First-principles data

formula & symmetry & system & theory & remark & step-step interaction coefficient A (energy per unit length A/w², terrace width w) [meV Å] \\
\hline
NiAl & Pm$\bar{3}$m & step along [011] on the Al-terminated (100) surface, unreconstructed, one layer high & r2SCAN+rVV10 on rescaled PBEsol geometries & not checked against measurements; fitted to a few narrow terraces & 379 \\
Ir & Fm$\bar{3}$m & B step edge (close-packed, triangular microfacet) on the (111) face, unreconstructed, one layer high & r2SCAN+rVV10 on rescaled PBEsol geometries & not checked against measurements; not resolved from the numerical error & 453 \\